MS-B86bl predicts that Engel's salt (KMgH9C2O10) has a calculated widest gap near the Fermi level of 5.943 eV and a calculated gap between filled and empty levels of 5.943 eV.
HSE06 predicts that Mn2CoNi in C2/m, no. 12 has a calculated band gap of 0.00 eV.
PBEsol gives the (100) surface of MgSnFeF6 in C2 (10.5 Å film) a largest spin moment on one atom of 3.426 μB.
HISS predicts that the Cu2GeO3 (010) surface in Cc, no. 9 (5.3 Å slab) (remark: doubtful: it includes the strain energy of another functional's geometry) has a surface energy of 0.95 J/m2.
SevenNet-l3i5 (machine-learned potential) gives LaSeO in Cmce, no. 64 a volume of 21.1 Å³/atom.
HSE06 gives the TiNb2Mo3 (110) surface in P4/mmm, no. 123 (9.0 Å slab) (remark: doubtful: it includes the strain energy of another functional's geometry) a surface energy of 2.59 J/m2.
PBEsol predicts that Sr2CaPdAl3Ge2 in Amm2, no. 38 has a longitudinal speed of sound in a polycrystal of 5.017 km/s, a transverse speed of sound in a polycrystal of 2.976 km/s and an elastic Debye temperature of 352.5 K.
r²SCAN predicts that the (100) surface of FeRh2Sn in I4/mmm (4.1 Å film) has a mean distance to the nearest neighbour of 2.600 Å, a distance between the film's outermost nuclei of 2.565 Å and a shortest distance between two atoms of 2.550 Å.
vdW-DF-C09 gives neutral P on the Ti site in Ti4P3 in I-43d, no. 220 (in the phosphorus-rich limit, using a cell of 28 atoms) (remark: doubtful: it includes the strain energy of another functional's geometry) a formation energy of 0.65 eV.
r²SCAN gives InAl5As2Sb4 in P3m1 a calculated widest gap near the Fermi level of 0.331 eV and a calculated gap between filled and empty levels of 0.331 eV.
r²SCAN gives Ga5As3Sb2 in I-4m2 a lattice constant a of 4.146 Å and a lattice constant c of 29.22 Å.
rVV10 gives the IrCo (001) surface in I4_1/amd, no. 141 (3.7 Å slab) (remark: doubtful: it includes the strain energy of another functional's geometry) a surface energy of 2.97 J/m2.